Computed values

1. CdK₂GeSe₄ [#121]: r2SCAN V/N 27.8 Å^3/atom
2. HfW3C2As2 [P3m1]: r2SCAN theoretical density 13.39 g/cm^3, average distance from each atom to its closest neighbor 2.297 Å, unit cell dimension a 3.329 Å, cell parameter along the c axis 11.68 Å, ⟨d_NN⟩ (W site, 3-fold coordination) 2.170 Å
3. GeSi₆C [#156], lattice fixed to that of SnSi₆C: r2SCAN lowest optical-branch frequency at the BZ center (negative for an imaginary mode) 80.90 cm⁻¹
4. Ca₃AlGa₂Si₂NbO₁₄ [#5], -0.5% uniaxial deformation along [100]: sX-LDA computed smallest valence-to-conduction band gap at the same k-point 5.361 eV
5. Li2In [I4/mmm]: PBEsol bulk resistivity × MFP, basal plane 8.971 10⁻¹⁶ Ω m², product of resistivity and electron mean free path along the c direction 35.09 10⁻¹⁶ Ω m²
6. MoWNb₂C₄ [#156]: r2SCAN unit cell dimension a 2.976 Å, cell parameter along the c axis 11.42 Å, theoretical density 9.738 g/cm^3, average distance from each atom to its closest neighbor 2.208 Å
7. Sn₂CGe [#115]: PBEsol incompressibility 79 GPa
8. Ni₃FeMn₄ [#42]: MACE-MPA-0 (machine-learned potential) isotropic aggregate V_S 3.042 km s⁻¹, elastic-constant Debye temperature T_D 450.7 K
9. Pd₂NiTi [#22]: LAK (remark: doubtful: it includes the strain energy of another functional's geometry) ΔH_mix relative to TiPd₃ (I4/mmm) and TiNi₃ (I4/mmm) 50.28 meV atom⁻¹
10. SnMgSe₂ [#164]: vdW-DF3-opt2 computed band gap 0.30 eV
11. Al₂ZnNi₃ [#123]: PBEsol (remark: without LO-TO splitting) highest-frequency Γ mode without LO–TO splitting 349 cm⁻¹
12. SrZnO2 [P3121]: PBEsol electron effective mass m* 0.36 m₀
13. NiRuTaW [#47], lattice fixed to that of WMoRuNi: optPBE-vdW magnetization M 0.00 μ_B/atom
14. HgZnCd₄Se₆ [#8]: HSE06 computed band gap 1.16 eV
15. RbSnP [R3m]: r2SCAN V/N 31.5 Å^3/atom
16. Sn₂ZnHgSb₄ [#82]: PBEsol E_form 0.02 eV per atom
17. TiVRuC [P-3m1]: optB86b-vdW V/N 11.9 Å^3/atom
18. CaSrBr₂ [#166], +3% uniaxial deformation along [11̄00]: vdW-DF2 (remark: without LO-TO splitting) highest-frequency Γ mode without LO–TO splitting 146 cm⁻¹
19. Na4Mg2Zn2Sb3As [Fmm2]: r2SCAN+D3(BJ) (remark: doubtful: it includes the strain energy of another functional's geometry) ΔH_mix relative to Na₂MgZnAs₂ (P4̄m2) and Na₂MgZnSb₂ (P4̄m2) 9.634 meV atom⁻¹
20. GaSc₂N₃ [#71], biaxially strained by -1.2% in the (001) plane: HSE06 computed smallest valence-to-conduction band gap at the same k-point 2.675 eV
21. AgPdMg₂ [#225]: r2SCAN near-Fermi-level density of states (DOS, window half-width ≈ 0.2 eV) 0.313 states/eV per atom, Fermi-surface average of v_F 11.63 10⁵ m/s, ħω_p (directional average) 8.298 eV, direction-averaged ρλ 8.603 10⁻¹⁶ Ω m²
22. C₄N₆ [#64], at 2 GPa: HSE06+D3(BJ) computed band gap 2.89 eV
23. PdRhLaCa [#5]: HSE06 computed band gap 0.00 eV
24. LuInB2O6 [R-3]: LDA electron effective mass m* 0.57 m₀
25. InAuBa₂O₄ [#123]: rMGGAC median of the optical transition energies 7.311 eV
26. B5N3PAs [Imm2], +0.75% shear strain between [001] and [100]: HSE06 computed smallest valence-to-conduction band gap at the same k-point 1.197 eV, energy relative to the unstrained structure 0.375 meV atom⁻¹, shearing stress (τ) 1.949 GPa
27. Ga₃InTe₂Se₂ [#160], biaxially strained by -0.5% in the (0001) plane: rVV10 lowest optical-branch frequency at the BZ center (negative for an imaginary mode) 19.30 cm⁻¹
28. Bi₂AlIn [#160]: r2SCAN (remark: without LO-TO splitting) highest-frequency Γ mode without LO–TO splitting 288 cm⁻¹
29. HfGe₃Zr₄N₂ [#69]: PBEsol V/N 17.1 Å^3/atom
30. NS₂O [#2], at 4 GPa: HSE06+D3(BJ) V/N 15.1 Å^3/atom
31. SiSH₂ [#8]: rVV10 (remark: doubtful) cell parameter along the c axis 7.560 Å
32. SnFCl [#129]: HSE06 computed smallest valence-to-conduction band gap at the same k-point 3.961 eV